DFT results

reaction Ta(HN(CH3)2)(N(CH3)2)4N* → Ta(N(CH3)2)4N* + HN(CH3)2* on N-terminated ε-TaN(10-11) by rev-vdW-DF2 => TS Ta···N distance (bond cleavage) 2.97 Å, TS imaginary mode frequency with a frozen slab (absolute value) 69 cm^-1, q_ads(TS), net Bader charge -1.09 e, ΔZPE‡ (forward) 0.04 eV